Calculated properties

Ni1 Si2, close-packed A-step edge (square microfacet) on the (111) face, CaF2-type, unreconstructed vicinal (223), 15.4 Å wide terraces terminated by a complete Si-Ni-Si trilayer, monolayer-high step, lowest-energy edge (PBEsol, midpoint of the chemical potential range), stoichiometric, least coordinated atom Si (CN = 5), at the Si site with CN = 5 within 2.80 Å
functional: PBEsol
outward displacement from the bulk position normal to the vicinal surface: -0.09 Å
mean signed deviation of bond lengths from their bulk values: -2.8 %

cubic Ni3 Si1 (Pm-3m), antiphase domain boundary on (001), displacement vector 1/2[110]
functional: LDA on r2SCAN geometries
remark: the same calculation in r2SCAN missed its lab check
fault energy per unit area: 657 mJ/m²